At the r2SCAN+rVV10 level, a surface Hf atom (bonded to 5 O and N, and to O of the adsorbate; 1.1 Å below the adsorbate-free surface's top heavy atom) beside intact adsorbed O3 on aminated monoclinic HfO2(001) slab with 3.8 NH2 and 3.8 OH per nm², both in bridge sites (surface coverage 0.95 nm⁻²) (remark: the surface is metastable, as it has a lower form; at best metastable, as a reacted form is lower; a bond of the surface opens) shows a shortest Hf–O bond of 2.00 Å, a longest Hf–O bond of 2.29 Å, a Hf-N bond distance of 2.44 Å and a Hf(surface)-O(adsorbate) bond distance of 2.12 Å.